Simulation summary

At the DFT (r2SCAN) level, Li$_{2}$AgBi$_{3}$Se$_{6}$ [C2/m] shows a mean electron effective mass of 0.21 electron masses.